Simulation summary

- WC-type tantalum mononitride, antimony-for-tantalum substitution (Sb_Ta), 1 in 18: PBEsol lattice parameter along the a axis 2.933 Å, c-axis lattice parameter 2.896 Å, average bond length at the dopant site (6 nearest neighbors) 2.372 Å, relative variation of the volume per atom 1.274 %
- hexagonal ordered Hf0.5Zr0.5N in P-6m2, no. 187: PBEsol lattice parameter along the a axis 3.142 Å, c-axis lattice parameter 5.414 Å, mass density 10.68 g cm⁻³, nearest-neighbor distance averaged over all atoms 2.257 Å, separation of the closest pair of atoms 2.250 Å
- monoclinic ordered MoS1.75Se0.25 in Pm, no. 6, rhenium-for-molybdenum substitution (Re_Mo) (site 3 of 4), 1 in 8: PBE+D3(BJ) lattice parameter along the a axis 5.473 Å, lattice parameter b 3.161 Å, c-axis lattice parameter 12.13 Å, average bond length at the dopant site (6 nearest neighbors) 2.392 Å, relative variation of the volume per atom -0.651 %
- trigonal Ga4N3P in P3m1, no. 156: PBE lattice parameter along the a axis 3.371 Å, c-axis lattice parameter 11.21 Å
- hexagonal WNbS2Se2 in P-6m2, no. 187, iodine-for-selenium substitution (I_Se), 1 in 8: PBE+D3(BJ) lattice parameter along the a axis 3.298 Å, c-axis lattice parameter 12.29 Å, average bond length at the dopant site (3 nearest neighbors) 2.732 Å, relative variation of the volume per atom 0.594 %
- tetragonal KBiS2 (potassium bismuth sulfide) in P4/mmm, no. 123: PBEsol lattice parameter along the a axis 4.186 Å, c-axis lattice parameter 5.693 Å, mass density 5.196 g cm⁻³, nearest-neighbor distance averaged over all atoms 2.847 Å, separation of the closest pair of atoms 2.847 Å
- alpha-gallium germanium telluride, arsenic-for-tellurium substitution (As_Te), 25% As: PBE+D3(BJ) lattice parameter along the a axis 4.040 Å, c-axis lattice parameter 33.43 Å, average bond length at the dopant site (3 nearest neighbors) 2.465 Å, relative variation of the volume per atom -4.807 %
- monoclinic ordered Ga0.6Al0.4As in Cm, no. 8, carbon-for-arsenic substitution (C_As) (site 5 of 5), 1 in 15: PBEsol lattice parameter along the a axis 13.12 Å, lattice parameter b 3.944 Å, c-axis lattice parameter 9.677 Å, average bond length at the dopant site (4 nearest neighbors) 2.004 Å, relative variation of the volume per atom -4.297 %
- CsCl in Pm-3m: LDA lattice parameter along the a axis 3.975 Å, mass density 4.451 g cm⁻³, nearest-neighbor distance averaged over all atoms 3.443 Å, separation of the closest pair of atoms 3.443 Å [experimental value: a = 4.118 Å (CsCl type), density = 3.95 g/cm³ (initial density of shock-compression sample)]
- rhombohedral ordered ZnS0.6Se0.4 in R3m, no. 160: r2SCAN lattice parameter along the a axis 3.886 Å, c-axis lattice parameter 47.71 Å
- Al4P3As in P-4m2, under +1.5% of biaxial strain in the (001) plane: PBE lattice parameter along the a axis 3.993 Å, c-axis lattice parameter 10.97 Å
- monoclinic Mo2WTa in P2/m, no. 10, zirconium-for-tantalum substitution (Zr_Ta), 12.5% Zr: PBEsol lattice parameter along the a axis 2.767 Å, lattice parameter b 4.460 Å, c-axis lattice parameter 5.266 Å, average bond length at the dopant site (8 nearest neighbors) 2.776 Å, relative variation of the volume per atom 0.467 %
- brucite MgH2O2: PBE+D3(BJ) lattice parameter along the a axis 3.160 Å, c-axis lattice parameter 4.605 Å, mass density 2.431 g cm⁻³, nearest-neighbor distance averaged over all atoms 1.203 Å, average spacing between adjacent layers 4.605 Å [experimental value: a = 3.147, c = 4.769 Å (brucite), density = 2.368 g/cm³ (brucite, at STP)]
- monoclinic Cu4Ag3Ni in Cm, no. 8: PBEsol lattice parameter along the a axis 4.669 Å, lattice parameter b 2.678 Å, c-axis lattice parameter 17.17 Å, mass density 9.888 g cm⁻³, nearest-neighbor distance averaged over all atoms 2.552 Å, mean separation ⟨d⟩ between nickel and its 12 closest neighbors 2.624 Å
- FeCo3S8 in R-3: PBE lattice parameter along the a axis 7.747 Å, c-axis lattice parameter 9.493 Å
- rhombohedral NaHF2 (sodium hydrogen difluoride) in R-3m, no. 166, calcium-for-sodium substitution (Ca_Na), 1 in 8: PBEsol lattice parameter along the a axis 3.590 Å, c-axis lattice parameter 13.69 Å, average bond length at the dopant site (6 nearest neighbors) 2.269 Å, relative variation of the volume per atom 5.314 %
- Ca2Si in Fm-3m: PBE lattice parameter along the a axis 7.170 Å, mass density 1.951 g cm⁻³, nearest-neighbor distance averaged over all atoms 3.105 Å, mean separation ⟨d⟩ between calcium and its 4 closest neighbors 3.105 Å [experimental value: Ca2Si (Pnma): density = 2.12 g/cm³ (X-ray)]
- tetragonal BaZrO3 (BZO) in I4/mcm, no. 140, nitrogen-for-oxygen substitution (N_O) (site 2 of 2), 16.7% N: PBEsol lattice parameter along the a axis 5.980 Å, c-axis lattice parameter 8.362 Å, average bond length at the dopant site (2 nearest neighbors) 2.173 Å, relative variation of the volume per atom 2.128 %
- silicon-I: PBEsol lattice parameter along the a axis 5.433 Å, mass density 2.326 g cm⁻³, nearest-neighbor distance averaged over all atoms 2.353 Å, mean separation ⟨d⟩ between silicon and its 4 closest neighbors 2.353 Å [experimental value: a = 5.43 Å (diamond, 300 K), density = 2.33 g/cm³ (cubic, 298 K)]
- trigonal ordered Cd0.25Zn0.75O in P3m1, no. 156, gallium-for-zinc substitution (Ga_Zn) (site 3 of 3), under +0.75% of biaxial strain in the (0001) plane, 16.7% Ga: PBEsol lattice parameter along the a axis 3.318 Å, c-axis lattice parameter 10.95 Å, average bond length at the dopant site (4 nearest neighbors) 1.949 Å, relative variation of the volume per atom 0.974 %
- MgZnO2 in R-3m: PBE lattice parameter along the a axis 3.042 Å, c-axis lattice parameter 14.81 Å
- B1 yttrium mononitride, phosphorus-for-nitrogen substitution (P_N), 1 in 16: PBE lattice parameter along the a axis 4.959 Å, average bond length at the dopant site (6 nearest neighbors) 2.615 Å, relative variation of the volume per atom 3.369 %
- WMo3Se2Te6 in P3m1, Al substituting for Mo (site 1 of 3), 11.1% Al: rVV10 lattice parameter along the a axis 3.555 Å, c-axis lattice parameter 27.97 Å, average bond length at the dopant site (6 nearest neighbors) 2.794 Å, relative variation of the volume per atom 1.115 %
- rhombohedral ordered Mg0.5Cd0.5Se in R3m, no. 160: r2SCAN lattice parameter along the a axis 4.275 Å, c-axis lattice parameter 20.89 Å
- trigonal ordered W0.5Mo0.5Se1.5Te0.5 in P3m1, no. 156: r2SCAN+D3(BJ) lattice parameter along the a axis 3.357 Å, c-axis lattice parameter 26.64 Å
- trigonal ordered WS1.75Te0.25 in P3m1, no. 156: PBE+D3(BJ) lattice parameter along the a axis 3.193 Å, c-axis lattice parameter 24.66 Å
- tetragonal In2CuLiTe4 in I-4, no. 82, under +2% of biaxial strain in the (001) plane: PBEsol lattice parameter along the a axis 6.379 Å, c-axis lattice parameter 12.31 Å
- alpha-SnO in P4/nmm: r2SCAN+D3(BJ) lattice parameter along the a axis 3.800 Å, c-axis lattice parameter 4.769 Å [experimental value: a = 3.804, c = 4.826 Å (tetragonal PbO (B10) type)]
- orthorhombic ordered Hf0.4Ti0.6N in Immm, no. 71: PBEsol lattice parameter along the a axis 3.067 Å, lattice parameter b 4.348 Å, c-axis lattice parameter 15.30 Å, mass density 9.290 g cm⁻³, nearest-neighbor distance averaged over all atoms 2.136 Å, separation of the closest pair of atoms 2.102 Å
- W2MoSi6 in C222: PBEsol lattice parameter along the a axis 4.572 Å, lattice parameter b 7.927 Å, c-axis lattice parameter 6.588 Å, mass density 8.793 g cm⁻³, nearest-neighbor distance averaged over all atoms 2.553 Å, separation of the closest pair of atoms 2.547 Å
- SnSiO4 in C2221: PBEsol lattice parameter along the a axis 7.208 Å, lattice parameter b 7.237 Å, c-axis lattice parameter 7.474 Å, mass density 3.591 g cm⁻³, nearest-neighbor distance averaged over all atoms 1.688 Å, mean separation ⟨d⟩ between tin and its 4 closest neighbors 1.945 Å
- tetragonal GeSi2N4 in I41/amd, no. 141: r2SCAN lattice parameter along the a axis 5.578 Å, c-axis lattice parameter 7.887 Å